Sr₂RuFeO₆ in No. 225 / DFT-PBEsol (remark: doubtful) / average volume per atom: 12 Å³/atom